Computed values

With r2SCAN, we obtain for monoclinic UFeGe (space group P21/m) a formation energy of -0.31 eV per atom.

With r2SCAN+rVV10, we obtain for Hg7Cd8PtTe8S8 (space group P1, #1) a shear modulus of 12 GPa and a Young's modulus of 32 GPa.